| crystal | space group | case | theory | strong-absorption onset (α = 10 μm⁻¹) [eV] | reflectivity at 589 nm [%] | n(589 nm) | extinction coefficient k at 589 nm | n(193 nm) | extinction coefficient k at 193 nm | experimental value |
|---|---|---|---|---|---|---|---|---|---|---|
| Ba2HfS4 | I4/mmm, tetragonal | - | r2SCAN+rVV10 | 2.499 | 24.14 | 2.930 | 0.075 | 2.140 | 1.366 | - |
| KBC | P6_3/mmc, hexagonal | - | TM | 1.125 | 27.08 | 2.149 | 1.368 | 1.935 | 0.964 | - |
| SrAg2Se2 | I4/mmm | - | MS0 | 1.970 | 33.35 | 3.590 | 0.691 | 2.193 | 1.947 | - |
| KRbHgTe | F-43m | - | r2SCAN meta-GGA | 2.497 | 25.67 | 3.054 | 0.001 | 1.883 | 1.399 | - |
| Rb2NaScCl6 | Fm-3m, cubic | on the lattice of Rb2NaAlCl6 | evGW0@r2SCAN | 8.391 | 5.400 | 1.605 | 0.000 | 1.756 | 0.000 | - |
| BeTe (beryllium telluride) | P4_2/mnm, tetragonal | - | HSE06 hybrid DFT | 4.347 | 20.73 | 2.672 | 0.000 | 2.451 | 2.970 | BeTe (F-43m): refractive index 2.65 (at 589 nm) |
| CaHgF4 | P4/mmm | - | HSE12s | 6.230 | 4.763 | 1.558 | 0.000 | 1.881 | 0.215 | - |
| NaNbO3 (sodium metaniobate) | P4mm, tetragonal | - | r2SCAN meta-GGA | 3.885 | 15.94 | 2.329 | 0.000 | 1.084 | 1.371 | - |
| NaAgF2 | P6_3/mmc, hexagonal | - | PBEsol+D3(BJ) | 4.094 | 8.390 | 1.815 | 0.029 | 1.618 | 0.762 | - |
| Na2TiTeO6 | Fm-3m | - | DD-r2SCANH | 5.137 | 10.69 | 1.971 | 0.000 | 1.728 | 1.780 | - |
| LiO (dilithium peroxide) | P4_2/mnm, tetragonal | - | DD-RSH-CAM | 9.532 | 3.230 | 1.438 | 0.000 | 1.502 | 0.000 | - |
| 1T-SnSe2 | P-3m1 | - | rVV10 | 1.073 | 40.23 | 3.307 | 1.892 | 0.880 | 2.081 | refractive index 2.88 (along c) |